{"compound": "Si", "space_group": "C2/m", "system": "(010) surface, 7.7 Å film, hydrogen-capped", "experiment": "bulk Si (Fd-3m): band gap = 1.09 eV (pure)", "method": "r2SCAN", "calculated E_gap [eV]": 2.51}
{"compound": "Tl5In3Te4", "space_group": "P3m1, No. 156", "method": "r2SCAN", "calculated E_gap [eV]": 0.00}
{"compound": "La2NiAl4Ge2", "space_group": "I4/mmm", "system": "(100) surface, 8.5 Å film", "method": "HSE06", "calculated E_gap [eV]": 0.00}
{"compound": "Nb4CrN5", "space_group": "I4/m", "system": "(001) surface, 6.5 Å film", "method": "HSE06", "calculated E_gap [eV]": 0.00}
{"compound": "SrYCuSe3", "space_group": "P2_1/m, No. 11", "system": "(001) facet, 8.7 Å thin film", "method": "mTASK", "calculated E_gap [eV]": 2.36}
{"compound": "InAl8", "space_group": "I4/mmm, No. 139", "method": "LDA", "calculated E_gap [eV]": 0.00}
{"compound": "SrMgAu2Ge2", "space_group": "P-3m1, No. 164", "system": "(11-20) facet, 6.6 Å thin film", "method": "HSE06", "calculated E_gap [eV]": 0.00}
{"compound": "GaAl4As2Sb3", "space_group": "I-4m2", "system": "(100) surface, 4.2 Å film", "method": "HISS", "calculated E_gap [eV]": 1.99}